r2SCAN+rVV10 predicts that the reaction PH2* → PH* + H* (decomposition of an adsorbed fragment; the group's H moves to a surface Si atom that is two bonds from its site, and its P atom bonds to a surface Si atom that is bonded to its site) at the two atoms of one dimer (Si-PH2 and Si-H) on otherwise clean silicon(001)-2×1 with one phosphorus atom in the nearest like top site not bonded to the site (periodic surface cell, 2.36 nm²) (remark: not checked against measurements; a bare dimer is flat rather than buckled in some state; its electronic state is in doubt) has a reaction energy of -0.22 eV.
r2SCAN + spin-orbit coupling predicts that Ca7Ni4Sn13 [P4/m] (r2SCAN structure) has a product ρλ of resistivity and mean free path (constant mean free path, along a) of 52.4 ×10⁻¹⁶ Ω m², a product ρλ of resistivity and mean free path (constant mean free path, along c) of 16.5 ×10⁻¹⁶ Ω m² and a product ρλ of resistivity and mean free path (constant mean free path, from the conductivity's mean over directions) of 30.4 ×10⁻¹⁶ Ω m².
ωB97M-V//ωB97X-D3(BJ) predicts that gaseous SBr2 (name: sulfur dibromide) has an adiabatic ionization energy of 9.17 eV.
r2SCAN+rVV10 on rescaled rev-vdW-DF2 geometries predicts that Si in place of one Al atom 2.1 Å below the Al/Co-terminated CoAl(110) surface (remark: the same calculation in rev-vdW-DF2 missed its lab check on pure metals; the slab may have a lower magnetic state) has a substitution energy (Si taken from solid Si, Al returned to solid Al) of -0.31 eV and a segregation energy (from the like site 4.1 Å deep, negative if this site is favored) of -0.26 eV.
PBEsol on r2SCAN+rVV10 geometries predicts that an isolated slab with 6 metal-atom layers built from bulk ferroelectric Pca21 ZrO₂ in the (001) orientation (polar axis [001], 2 HF added to each side of the 27 Å² surface cell, positive and negative refer to the as-cut polarization) (remark: not checked against measurements; the film left that phase as it relaxed, and what it became depends on the search) has an excess energy per surface area (mean of both faces, relative to the crystal and free HF at 0 K) of -1.020 J/m² and an energy relative to the bulk monoclinic (P21/c) phase and free HF at 0 K of -230.9 meV per cation.
RPBE//rev-vdW-DF2 predicts that Cl transfer from Al(N(CH₃)₂)3Cl* to the Al/Ni-terminated NiAl(110) surface to give Al(N(CH₃)₂)3* and Cl* has an activation barrier from the adsorbed reactant of 0.41 eV.
r2SCAN on HSE06 geometries gives a Ni-on-Ga substitution in β-gallium sesquioxide (charge -1, spin 1, on the Ga site with 6 O at a mean 2.00 Å, about Cs symmetry, nucleus: O with 2 Ga at 1.80 Å and 1 Ni at 2.01 Å, 2.01 Å from the atom with the most spin) a quadrupole coupling eQVzz/h of ¹⁷O of 6.46 MHz and a net spin on the atom (in its Voronoi cell) of 0.036 electrons.
r2SCAN+rVV10 predicts that the reaction Zr* + 4 F* + 2 CH3OH(g) → Zr vacancy + ZrF2(OCH3)2(g) + 2 HF(g) at a top Zr atom (originally bonded to 6 F) on β-ZrF₄ (100) facet (1.54 nm^2 surface supercell) (remark: this method missed its lab check on which materials etch) has an overall reaction energy per atom removed of 4.28 eV.
LAK on r2SCAN geometries gives an O atom (bonded to 2 Ga and 2 Zn; 3.78 Å from the defect) at interstitial H (charge +1; as a hydroxyl; nearest metals Ga at 2.4 Å, Ga at 2.6 Å, Zn at 2.7 Å, Zn at 2.9 Å and In at 3.2 Å) in amorphous InGaZnO4 of low density (4.75 g/cm³) (remark: such values missed their lab check; a learned potential made the glass) a quadrupole coupling C_Q of ¹⁷O of -2.92 MHz.
optB88-vdW//r2SCAN+rVV10 gives an inhibitor layer of methanethiol (bound by MeSH → CH3S* + ½ H2) on bare Ru(0001) surface (simulation cell cross-section 1.57 nm²) (remark: r2SCAN+rVV10 missed its lab check on layers' densities and losses) a reaction energy per added molecule (from 5.1 to 5.7 per nm²) of -1.50 eV, a reaction energy per added molecule (from 5.7 to 6.3 per nm²) of -1.36 eV and a reaction energy per added molecule (from 6.3 to 7 per nm²) of -0.36 eV.
HSE predicts that wurtzite-structure AlN containing 12.5 at.% calcium and 12.5 at.% tin relative to total cations (zero stress, single Al₃₆Ca₆Sn₆N₄₈ SQS, monodomain state) (remark: not checked against measurements) has a piezoelectric constant e33 of 1.49 C/m², a piezoelectric constant e31 of -0.60 C/m², a piezoelectric constant e15 of -0.35 C/m² and a piezoelectric constant e31,f of a clamped film of -1.15 C/m².
r²SCAN predicts that an O atom (bonded to 2 Ga and 2 Zn at 1.89 to 2.25 Å) in amorphous oxide of Ga and Zn in the atomic ratio 1:2 (quenched, defect-free, sample ID 2) (remark: such values missed their lab check; a learned potential made the glass; the sign means little, as η is near 1) has a quadrupole coupling C_Q of ¹⁷O of -3.34 MHz and a field-gradient asymmetry η of 0.95.
r2SCAN+rVV10 predicts that t-Hf₀.₂₅Zr₀.₇₅O₂:Y (P42/nmc) with 12.5% Y on the cation sublattice and 3.12% charge-compensating V_O on the O sublattice (relaxed lattice parameters and positions (zero stress), one Zr₂₁Hf₇Y₄O₆₂ SQS, no configurational averaging) (remark: this method missed its lab check; the tetragonal cell is distorted, and is tetragonal only on average) has a mean static permittivity (at fixed strain) of 33.0, a lowest principal static permittivity (at fixed strain) of 28.7, a middle principal static permittivity (at fixed strain) of 34.5 and a highest principal static permittivity (at fixed strain) of 35.9.
binary-encounter-Bethe (BEB) theory on Hartree-Fock orbitals with an ωB97M-V threshold gives gaseous Mo(NtBu)2(NMe2)2 (name: bis(tert-butylimido)bis(dimethylamido)molybdenum) (remark: not checked against measurements; Hartree-Fock's electronic state may differ from DFT's) a total electron-impact ionization cross section at 8 eV of 0.221 Å², a total electron-impact ionization cross section at 10 eV of 0.842 Å², a total electron-impact ionization cross section at 12 eV of 2.15 Å², a total electron-impact ionization cross section at 15 eV of 5.51 Å², a total electron-impact ionization cross section at 20 eV of 14.9 Å² and a total electron-impact ionization cross section at 30 eV of 29.4 Å².
r2SCAN+rVV10 gives a 3-atom tungsten cluster adsorbed on θ-TaN(0001) whose next N sites are all filled by NH (most favorable adsorption geometry found, cluster unreacted with the surface) (remark: this method missed its lab check; rests on an intact structure that is metastable against reacting with the surface; the program warned about an electronic state; the slab's magnetism may be an artefact; an idealized termination) a binding energy per atom against isolated adatoms (positive if bound) of 0.66 eV, an energy to detach one atom as an isolated adatom of 1.58 eV, an energy per atom relative to the bulk metal of 3.33 eV and a binding energy per atom against free atoms (positive if bound) of 5.02 eV.
r²SCAN predicts that the fluorine-on-oxygen substitutional defect in amorphous indium-gallium-zinc oxide (In:Ga:Zn molar ratio of 2:1:2) (O site, bond lengths before defect formation: 1.80 Å to Ga, 1.96 Å to Zn, 2.10 Å to In, ε_F at CBM, vs. ½F₂ and ½O₂) (remark: a learned potential made the glass; not checked against measurements; one site in one model) has a formation energy (charge +1) of -0.76 eV.
r2SCAN+rVV10 predicts that the reaction O-H* + O-HfCl3* → (O)2HfCl2* + HCl (later ligand exchange; following O-H* + HfCl4 → O-HfCl3* + HCl; the grafted Hf is bonded to two O and one OH of the surface) on hydroxylated monoclinic-phase HfO₂ (1̄11), OH site density 2.3 per nm² terminal plus 2.3 per nm² bridging (periodic surface cell, 1.31 nm²) (remark: this method missed its lab check on barriers) has an activation barrier of 1.55 eV, a reverse barrier (from the adsorbed products) of 0.02 eV and an overall barrier (largest rise from any state to a later one, desorption included) of 2.13 eV.
r2SCAN-D4//ωB97X-D3(BJ) gives the gas-phase ion-pair formation e⁻ + GaMe2(SiCl3) → GaMe(SiCl3)⁺ + CH3⁻ + e⁻ (remark: not checked against measurements) a thermochemical threshold energy at 0 K of 9.58 eV.
RPBE on rescaled r2SCAN geometries gives a free-standing 0.94 nm diameter [111] nanowire of titanium(III) nitride (TiN) [Fm3̄m] (54 atoms/cell, cell formula Ti₂₇N₂₇) (remark: this method missed its lab check on elements' work functions) a work function of 3.22 eV.
r2SCAN+rVV10 gives the reaction Mo(CO)6 → Mo(CO)5* + CO on (101) face of α-cristobalite (SiO₂) bearing 4.9 chlorine atoms per square nanometer (simulation cell cross-section 1.63 nm²) a Bader charge of the reacting Cl atom at the transition state of -0.78 e, a Bader charge of the reacting Mo atom at the transition state of 1.40 e and a Bader charge of the reacting C atom at the transition state of 1.16 e.
ωB97M-V//ωB97X-D3(BJ) predicts that gaseous Rh(C2H5)Cl2 (remark: a ground state's spin is unsure) has an energy of the triplet relative to the singlet of 8.9 kJ/mol.
r2SCAN+rVV10 gives an O atom (bonded to H and C, and to In of the surface) of intact adsorbed EtOH on clean InP(110) (coverage = 0.68/nm2) a bond length O-H of 0.98 Å, a bond length O-C of 1.45 Å, a bond length O-In (to the surface) of 2.31 Å and a height above the adsorbate-free surface's top heavy atom of 1.1 Å.
r²SCAN predicts that Si substituting for Mo at the coincidence interface of tetragonal MoSi2(110) with N-terminated WC-type TaN(0001) (one antisite atom per 0.71 nm², matched at 4:9 surface cells, rotated by 0.1°, TaN strained by 2.8% and 2.5%) (remark: this method missed its lab check; an idealized interface, with no sites tried inside the TaN; the host has moments that may be an artifact; the fracture surfaces are metastable) has a Rice-Wang change in the work of separation per antisite atom (negative if embrittling) (antisite atom on the TaN fracture surface) of -2.55 eV and a change in the work of separation per area (antisite atom on the TaN fracture surface) of -0.58 J/m².
GGA-PBEsol predicts that wurtzite Al₀.₆₇Sc₀.₃₃N containing 4.17 at.% indium relative to total cations (relaxed lattice parameters and positions (zero stress), one Al₃₀Sc₁₆In₂N₄₈ SQS, no configurational averaging) has a static permittivity perpendicular to c (at fixed strain) of 10.13 and a static permittivity along c (at fixed strain) of 13.98.
scalar-relativistic r2SCAN gives a single gas-phase pair of neutral Ga and Sn atoms (lowest electronic state found, relative to the separated-atom limit) (remark: not checked against measurements) an interaction energy (1.3 Å apart) of 42.76 eV, an interaction energy (1.4 Å apart) of 27.41 eV, an interaction energy (1.5 Å apart) of 17.49 eV, an interaction energy (1.6 Å apart) of 10.95 eV, an interaction energy (1.8 Å apart) of 3.665 eV and an interaction energy (2 Å apart) of 0.441 eV.
r2SCAN+rVV10 predicts that Lu-doped polar orthorhombic ZrO₂ (Pca2₁) with Lu on 6.25% of cation sites and charge-compensating vacancies on 1.56% of O sites (zero external stress, single Zr₃₀Lu₂O₆₃ SQS cell, concerted ferroelectric switching by O migration across the cation layers via Pbcm) has a volume per cation site (at the transition state) of 33.31 Å³ and a calculated band gap (at the transition state) of 3.5 eV.
B3LYP-D4/C-PCM predicts that the transition state in the aqueous cleavage of the Al-O bond of Al(OH)2(H2O)-OAl(OH)2(H2O) (a cluster model of Al2O3) by acid hydrolysis with H3O⁺ (3 further explicit waters, etchant at 1 mol/L, hydrolysis; at this point: Al-O breaks) has a Al-O distance (bond to the leaving group) of 2.790 Å and a magnitude of the imaginary frequency of 99 cm-1.
rev-vdW-DF2//r2SCAN+rVV10 gives the reaction SiH2(g) → SiH2* (addition to dangling bonds; one Si atom bonds to the bare site) at a bare Si atom on otherwise H-covered 4H-SiC(0001) (H on an adjacent Si, 0.98 nm² surface cell) (remark: not checked against measurements; a structure isn't fully relaxed) a reaction energy (from the separated reactants to the product) of -2.54 eV.
rev-vdW-DF2 predicts that Ta(CH₃CH(CH₂)CH₃)I4 adsorbed on a (110)-oriented, aluminum-terminated Al₃Ta substrate (remark: some starts fell apart, so it may be short-lived) has a longest C-C bond length within the adsorbate of 1.56 Å and a longest Ta-I bond length within the adsorbate of 3.21 Å.
ωB97M-V//ωB97X-D3(BJ) predicts that the gas-phase dissociative ionization e⁻ + GeH2I2 → GeH2I + I⁺ + 2 e⁻ (remark: not checked against measurements) has a thermochemical threshold energy at 0 K of 12.94 eV.
r2SCAN + Landauer transport gives Cu occupying Ru sites at a symmetric tilt boundary in CsCl-type RuAl (Σ = 5, boundary plane (310), tilt axis [001]) (areal solute density 3.55 atoms/nm²) (remark: this method missed its lab check on pure metals' clean boundaries; the solute hardly binds there; the solute's site lies off the boundary plane; may not be converged) a specific resistance added to the clean boundary's of -0.27 fΩ m², a specific resistance of 2.13 fΩ m², a mean electron reflection probability of 73.6 % and a Landauer conductance per area of 0.3458 ×10¹⁵ S/m².
r²SCAN predicts that wurtzite GaN with Dy on 16.7% of the cation sites (stress-free, one quasi-random Ga40Dy8N48 cell) (remark: not checked against measurements) has a lattice constant a of 3.291 Å and a lattice constant c of 5.266 Å.